formula, symmetry, method, remark, result
CaZnZr2O6, P4/mmm, rigid-ion Morse (force field), without LO-TO splitting, highest zone-center phonon 926 cm⁻¹
La2AsN, P4/mmm, HSE03, -, computed band gap 0.00 eV